According to RPBE//rev-vdW-DF2, SiBrI2 surface species on a TaSi2(10-12) slab with silicon termination (remark: the same calculation in rev-vdW-DF2 missed its lab check) has a ΔE_form (ref. HBr(g), SiH4(g), HI(g), H2(g)) of -2.18 eV.

At the r2SCAN-D4//ωB97X-D3(BJ) level, the gas-phase dissociative ionization e⁻ + SnH(OMe)3 → Sn(OMe)3 + H⁺ + 2 e⁻ (remark: not checked against measurements) shows a thermodynamic energy threshold E_thr at 0 K of 16.34 eV.

At the rev-vdW-DF2 on r2SCAN+rVV10 geometries level, one H2O molecule in non-crystalline SiCN hydrogenated to 39 at.% H (cell formula Si36N22C28H54) (one simulation cell's bottleneck, Si13C10N3 ring, centered 1.92 Å from the closest atom of the pristine glass, closest contact H···H = 1.95 Å) (remark: not checked against measurements; the glass is a bond-switching model; for the intact gas, which may also react with the glass) shows a gas permeation barrier, taken as the maximum insertion energy along the easiest path through the glass with respect to the free gas of 0.28 eV and an Ea for diffusion (highest transition state on the easiest route through the glass vs. the most stable site) of 0.82 eV.

At the PBEsol ΔSCF on HSE06 geometries level, an O atom (bonded to 3 Al at 1.74 to 1.85 Å; 2.4 Å from the defect's centre; 3.0 Å into the amorphous Al2O3 from the interface) at an O vacancy (charge 0; 1.9 Å into the amorphous Al2O3 from the interface) in a stack of a-HfO2/a-Al2O3 stack (remark: atoms' shifts narrowly missed their lab check; one small model of the interface) shows a change in the same atom's O 1s binding energy on introducing the defect of 0.23 eV, an initial-state term of ΔEB(O 1s) relative to the same atom in the defect-free model of 0.53 eV and a core-hole screening contribution to the O 1s shift with respect to the same atom in the absence of the defect of -0.30 eV.